{"formula": "amorphous In45Ge24Sn23W8 oxide", "xc": "r2SCAN+rVV10", "remark": "a learned potential made the glass", "mass density [g/cm3]": 6.203, "Young's modulus E [GPa]": 91.6, "avg. CN of cations": 5.44, "avg. bond length [Å]": 2.041, "formation energy [eV/atom]": -1.82}
{"formula": "a-Ti0.77Nb0.23Ox", "xc": "r2SCAN+rVV10", "remark": "a learned potential made the glass", "mass density [g/cm3]": 4.107, "Young's modulus E [GPa]": 104, "avg. CN of cations": 5.71, "avg. bond length [Å]": 1.949, "formation energy [eV/atom]": -3.18}
{"formula": "a-Ta0.62Te0.38O2.31", "xc": "r2SCAN", "remark": "a learned potential made the glass", "static relative permittivity": 19.3}
{"formula": "amorphous Nb61Ti39 oxide", "xc": "r2SCAN+rVV10", "remark": "a learned potential made the glass", "mass density [g/cm3]": 4.299, "Young's modulus E [GPa]": 84.3, "avg. CN of cations": 5.56, "avg. bond length [Å]": 1.941, "formation energy [eV/atom]": -3.00}
{"formula": "amorphous Sb30Te38Se32", "xc": "r2SCAN with HSE06's shift", "remark": "a learned potential made the glass; this method failed a lab check: Tauc gap, between like materials", "computed optical gap E_opt from Tauc extrapolation [eV]": 0.855}
{"formula": "amorphous Sr39Ta31Zr30 oxide", "xc": "r2SCAN", "remark": "a learned potential made the glass", "static relative permittivity": 17.6}
{"formula": "a-N0.37Si0.3H0.27O0.06 (2.627 g/cm3)", "xc": "r2SCAN with HSE06's shift", "remark": "a learned potential made the glass; this method failed a lab check: refractive index", "refractive index at 633 nm": 1.956}
{"formula": "a-Ga0.3Mg0.3Al0.2Zn0.2O1.25", "xc": "r2SCAN", "remark": "a learned potential made the glass", "static relative permittivity": 10.8}